Calculated properties

Crystal  System  Functional  Remark  ⁷¹Ga quadrupolar coupling constant C_Q [MHz]
amorphous InGaZnO4 quenched at 3 K/ps  Ga atom (bonded to 4 O; to 5 O without the defect; 3.31 Å from the defect) at an O vacancy holding one H (charge +1; as H on metal; the missing O was bonded to 1 In, 1 Ga and 2 Zn; nearest metals Zn at 1.7 Å, Zn at 1.8 Å, Ga at 2.1 Å, In at 3.0 Å and Zn at 3.2 Å)  HSE06 on r2SCAN geometries  such values missed their lab check; a learned potential made the glass; includes a lasting rearrangement of the glass  14.5